Calculated properties

* silver manganese indium telluride (AgMn2InTe4) (I-42m), neutral V(Ag), Ag-rich conditions: r2SCAN+rVV10 energy of formation 0.97 eV
* scheelite-type LuVO4 (I41/a), neutral V vacancy, V-rich: r2SCAN meta-GGA energy of formation 13.42 eV